We ran harmonic transition-state theory on optB88-vdW//rev-vdW-DF2 on splitting of chemisorbed SiFN(CH<sub>3</sub>)<sub>2</sub> into adsorbed SiN(CH<sub>3</sub>)<sub>2</sub> and a fluorine adatom on Si-terminated CoSi<sub>2</sub>(111) (remark: the same calculation in rev-vdW-DF2 missed its lab check on barriers) and found that its log10 of the forward rate constant in s⁻¹ at 200 °C is 5.2, its log10 of the forward rate constant in s⁻¹ at 300 °C is 6.7, its log10 of the forward rate constant in s⁻¹ at 400 °C is 7.8 and its log10 of the reverse rate coefficient in s⁻¹ per surface site at 300 °C, for unit coverages of the reacting species is 9.7.
We ran HSE06 on r2SCAN geometries on an O atom (bonded to 3 In and 1 Ga; 3.07 Å from the defect) at interstitial H (charge -1; as a hydroxyl; nearest metals Zn at 2.5 Å, In at 2.6 Å, Ga at 2.6 Å, Zn at 2.6 Å and Zn at 2.7 Å) in amorphous indium gallium zinc oxide with an atomic ratio of In:Ga:Zn = 2:1:2 (remark: such values missed their lab check; a learned potential made the glass; it may ionize in a larger cell; metals trap two of the electrons, and in HSE06 such forms are almost never as stable as charge +1) and found that its oxygen-17 quadrupolar coupling C_Q is -4.81 MHz.
We ran transition-state theory on optB88-vdW//r2SCAN+rVV10 on the reaction Mo(PhEt)2 → C16H19Mo* + H* (by C-H scission, on the surface's metal atoms; Mo(PhEt)2 = bis(ethylbenzene)molybdenum) at a full inhibitor layer of pyridine (bound by pyridine → C5H4N* + ½ H2; 4.5 per nm²), less one molecule per cell, on pristine TiN(100) (1.78 nm² cell, gas at 10 Pa) (remark: not checked against measurements; an unconfirmed saddle; with estimated vibrations) and found that its Arrhenius activation energy at 250 °C, relative to the adsorbed state is 2.01 eV and its log10 of the first-order rate constant for reaction of the adsorbed species, in s⁻¹, at 250 °C is -6.5.
We ran RPBE//r2SCAN+rVV10 on the reaction In(NMe2)2* + F* → In vacancy + InF(NMe2)2(g) at a top In atom (originally bonded to 3 O and 3 F) on In<sub>2</sub>O<sub>3</sub>(111) (bixbyite, Ia-3, fluorinated surface, 3.4 F/nm²) (1.78 nm² cell) (remark: not checked against measurements; a state may be metastable) and found that its E<sub>des</sub>(etch product) is 1.90 eV.
When NiAl (CsCl prototype), Σ3 (111)[1-10] symmetric tilt GB, O interstitial (one solute atom per 0.57 nm²) is calculated with GGA-PBEsol (remark: not checked against measurements), the most negative segregation energy from an interstitial site in bulk NiAl (negative if segregation is favoured) is -1.32 eV.
We ran r²SCAN on a pair made of a silicon-on-gallium substitution and an oxygen interstitial in ZnGaInO<sub>4</sub> (P2/m, no. 10) (Ga and Zn ordered in rows, charge +1, on the O site with 1 Ga at 1.94 Å and 3 In at 2.21 to 2.23 Å) and found that its Bader charge of one O atom 0.9 Å from the defect center is -0.83 e, its Bader charge of one O atom 1.8 Å from the defect center is -1.45 e, its Bader charge of one O atom 1.9 Å from the defect center is -0.68 e, its mean Bader charge per atom for 2 O atoms lying 2.0 Å from the defect center is -1.47 e, its Bader charge of one O atom 2.7 Å from the defect center is -1.42 e and its Bader charge of one Zn atom 3.1 Å from the defect center is 1.34 e.
When H<sub>3</sub>PO<sub>4</sub> attack on a Si(OSiH<sub>3</sub>)F<sub>2</sub>-OSiH<sub>3</sub> cluster representing SiO<sub>2</sub> with Si–O bond rupture in aqueous medium (3 further explicit waters, etchant at 1 mol/L, associative path) is calculated with ωB97M-V/C-PCM//B3LYP-D4 (remark: this method missed its lab check; in ωB97M-V/SMD it lies below a neighboring minimum, so is no barrier from that side), the Gibbs free energy of the first transition state (Si-O bond formation) relative to the separated reactants at 25 °C is 33.2 kJ mol⁻¹ and the Gibbs free energy of TS2 (2 H transfers) relative to the separated reactants at 25 °C is 56.8 kJ mol⁻¹.
When the initial uptake of tricarbonyl(trimethylenemethane)ruthenium after the inhibitor acetic acid (100 Pa; a full layer wherever it stays) on native copper oxide, modeled as Cu<sub>2</sub>O(100) with 5.6 bridging OH groups per nm², versus amorphous SiO<sub>2</sub> with 4.1 OH groups per nm² (precursor at 10 Pa) is calculated with transition-state theory on rev-vdW-DF2//r2SCAN+rVV10 (no better than guessing on published processes) (remark: this method missed its lab check on sticking probabilities; first steps on ideal surfaces, not a film's selectivity; one patch of a glass that a learned potential made; the limits are for a further step that takes 1 s or no time; the reference surface relaxed to a lower form; the slab has a lower form; this approach missed its lab check on selectivity; uptake on SiO2 may be too high; uptake on oxidised Cu is rough), the lower end of the estimated range of log10 of the oxidised Cu versus SiO<sub>2</sub> uptake-rate ratio at 150 °C is -4.6 and the log10(r<sub>ox</sub>-Cu/r_SiO<sub>2</sub>) upper bound (150 °C) is -3.3.